Computed values

AgMo9Pt2 in P2/m, No. 10
functional: DFT-r2SCAN
lattice constant a: 5.594 Å
lattice constant b: 3.958 Å
lattice constant c: 8.843 Å

Pb4S4SeSn in C2, No. 5
functional: DFT-r2SCAN
lattice constant a: 7.336 Å
lattice constant b: 21.17 Å
lattice constant c: 4.233 Å

Al4O11Y4 in Pm, No. 6, calcium substitutional on yttrium (site 1 of 4), 1 in 8
functional: DFT-r2SCAN
lattice constant a: 5.179 Å
lattice constant b: 7.385 Å
lattice constant c: 5.290 Å
mean distance from the doped site to its 8 nearest neighbours: 2.486 Å
change in volume per atom: -0.021 %

Rh2PtIn in P4/mmm
functional: DFT-r2SCAN
lattice constant a: 4.027 Å
lattice constant c: 3.810 Å

CuHf2LaN4 in Cmcm, No. 63
functional: DFT-r2SCAN
lattice constant a: 3.302 Å
lattice constant b: 10.96 Å
lattice constant c: 11.21 Å

CoCu4Ni in R-3m, No. 166
functional: DFT-PBEsol
lattice constant a: 3.821 Å
lattice constant c: 18.73 Å
density: 7.822 g/cm³
mean distance to the nearest neighbour: 2.337 Å
shortest distance between two atoms: 2.336 Å

NiAs-type ScTe
functional: DFT-r2SCAN
lattice constant a: 4.160 Å
lattice constant c: 6.864 Å
experimental value: a = 4.13, c = 6.749 Å (NiAs type)

AlLa2Si in Pmc21, No. 26
functional: DFT-r2SCAN
lattice constant a: 4.162 Å
lattice constant b: 6.147 Å
lattice constant c: 8.626 Å
density: 5.009 g/cm³
mean distance to the nearest neighbour: 2.906 Å
shortest distance between two atoms: 2.580 Å

RbBS3 in P21/c, K substituting for Rb, 1 in 8
functional: DFT-HSE06
lattice constant a: 7.193 Å
lattice constant b: 11.98 Å
lattice constant c: 5.847 Å
mean distance from the doped site to its 11 nearest neighbours: 3.602 Å
change in volume per atom: -0.703 %

YZrHCl in R3m, Bi substituting for Y, 1 in 7
functional: DFT-r2SCAN
lattice constant a: 3.492 Å
lattice constant c: 22.55 Å
mean distance from the doped site to its 3 nearest neighbours: 3.046 Å
change in volume per atom: -0.810 %

Pt3Ag5 in R-3m, Au substituting for Ag (site 1 of 3), 1 in 20
functional: DFT-r2SCAN
lattice constant a: 5.647 Å
lattice constant c: 14.16 Å
mean distance from the doped site to its 12 nearest neighbours: 2.849 Å
change in volume per atom: 0.066 %

AsCuIn2Se2 in I-4m2, No. 119, bromine substitutional on selenium, 1 in 10
functional: DFT-r2SCAN
lattice constant a: 4.256 Å
lattice constant c: 17.58 Å
mean distance from the doped site to its 4 nearest neighbours: 2.911 Å
change in volume per atom: 2.485 %

BaCu2Si in R-3m
functional: DFT-r2SCAN
lattice constant a: 4.167 Å
lattice constant c: 16.93 Å

RbLiCl2 in Cmcm, Se substituting for Cl (4-fold site), 1 in 24
functional: DFT-HSE06
lattice constant a: 4.179 Å
lattice constant b: 14.50 Å
lattice constant c: 7.287 Å
mean distance from the doped site to its 2 nearest neighbours: 2.592 Å
change in volume per atom: 1.112 %

AlPd in P213, No. 198, arsenic substitutional on palladium, 1 in 16
functional: DFT-r2SCAN
lattice constant a: 4.889 Å
mean distance from the doped site to its 13 nearest neighbours: 2.860 Å
change in volume per atom: 1.538 %

ordered PtS0.5SeTe0.5 in P21, No. 4
functional: r2SCAN+rVV10
lattice constant a: 5.686 Å
lattice constant b: 8.542 Å
lattice constant c: 5.877 Å
β of the conventional cell: 90.78 °